Simulation summary

ilmenite-type zinc metasilicate by HSE → electron band mass 0.36 m_e
C4H20Cl6Ir2O6 (P-1), at 4 GPa by rVV10 (remark: doubtful) → electron band mass 2.44 m_e
Li2Se (lithium selenide) (Pn-3m) by GGA-PBEsol → electron band mass 0.36 m_e
Li2CdTe2 (P21/m), at 1.5 GPa by GGA-PBEsol → electron band mass 0.35 m_e
C8H7BrS2 (P-1) by LDA → electron band mass 3.29 m_e
BaAuSeF (P4/nmm), on the lattice of BaAgSeF by GGA-PBEsol → electron band mass 0.20 m_e
MgSc2S4 (R-3m), +3.6% shear strain between [11-20] and [1-100] by rev-vdW-DF2 → electron band mass 1.39 m_e
Sr6TeS4Se (C2/m), at 1.5 GPa by SCAN (remark: doubtful) → electron band mass 0.40 m_e